Calculated properties

[DFT (PBEsol)] intermetallic IrCoAl2 in P4/mmm, (110) face, 8.3 Å slab: density of states within about 0.2 eV of the Fermi level = 0.604 states/eV per atom, largest spin moment on one atom = 0.000 μB
[r2SCAN+SOC] intermetallic ZrIn2Ga in I4/mmm, (100) face, 4.1 Å slab (remark: doubtful): density of states within about 0.2 eV of the Fermi level = 0.824 states/eV per atom
[hybrid DFT (HSE06)] ordered Mg0.5Cd0.5S0.5Se0.5 in Pmn2_1: theoretical band gap = 2.40 eV
[rev-vdW-DF2] BiGe2Sb3Se8 in Pm (remark: doubtful: the gap is so narrow that the bands may be inverted): electron effective mass = 0.15 electron masses